Computed values

Formula & Symmetry & Theory & Result \\
\hline
monoclinic NbTe$_{4}$Br & C2/c & perturbation theory (r²SCAN) & ion-clamped dielectric constant passed to AMSET 13.4 \\
LuAl3C3 & P63/mmc & AMSET (on r²SCAN's bands) & electron drift mobility in the photodiode 188.1 cm2/V·s; hole mobility in the photodiode 149.6 cm2/V·s \\